DFT results

PBEsol gives Pb2CdSTe2 in P-3m1 (remark: doubtful: the gap is so narrow that the bands may be inverted) an electron effective mass m* of 0.19 m_e.
LDA gives CuAlSeS in Cc an electron effective mass m* of 0.16 m_e.
PBEsol predicts that Mg2NiPdO6 in R3 (remark: doubtful: two programs disagree under PBEsol) has an electron effective mass m* of 4.42 m_e.
rev-vdW-DF2 predicts that ThZrN2I2 in P4mm has an electron effective mass m* of 1.32 m_e.
PBEsol gives lead titanate in P2_1/m an electron effective mass m* of 0.83 m_e.
r²SCAN+D3(BJ) gives ScInSe3 in Cmc21 an electron effective mass m* of 0.47 m_e.
HISS predicts that Li2ZnGeO4 in Pmn21 has an electron effective mass m* of 0.42 m_e.
r²SCAN+D3(BJ) predicts that a 2D sheet of copper sulfate in P2_1/m (1 layer thick) (remark: not the ground state; doubtful) has an electron effective mass m* of 4.30 m_e.